Calculated properties

## Ba3SiO (space group Pm-3m), on the lattice of Sr3SiO
DFT (LDA) results
density of states within about 0.2 eV of the Fermi level: 0.293 states/eV per atom

## AgFe8 (space group I4/mmm)
DFT-PBEsol results
density of states within about 0.2 eV of the Fermi level: 1.014 states/eV per atom
spin polarisation near the Fermi level: -16.45 %
largest spin moment on one atom: 2.433 μB